PbS [Cmcm] by SevenNet-l3i5 (machine-learned potential) (remark: doubtful: it includes the strain energy of another functional's geometry) => ΔEf -0.50 eV atom⁻¹ [experimental value: PbS (rocksalt, Fm-3m): formation enthalpy = -98.3 kJ/mol (300 K)]
LuCr3B4O12 [R32] by PBE+U => largest local spin magnetic moment μ_spin 2.940 μ_B
Ba2ZrSnO6 [P4/mmm] by PW91 => ΔEf -2.94 eV atom⁻¹
GaInSb2 [P3m1] by GGA-PBEsol => computed Eg 0.00 eV [experimental value: Ga0.5In0.5Sb (alloy, F-43m): band gap = 0.34 eV]
MnSiO4 [Cmmm] by GGA-PBE => volume per atom 8.8 Å^3/atom
AuGaNI [R3m] by r²SCAN+D3(BJ) => computed Eg 0.00 eV
perovskite KNiF3 by r²SCAN => largest local spin magnetic moment μ_spin 1.681 μ_B [experimental value: ordered moment = 1.9 μB (perovskite, for Ni, neutron diffraction)]
Na2SiO3 [Cmc21], +2% (010) biaxial strain, out-of-plane dimension fixed by GGA-PBEsol (remark: doubtful) => orientationally averaged effective hole mass (harmonic average) 3.264 m0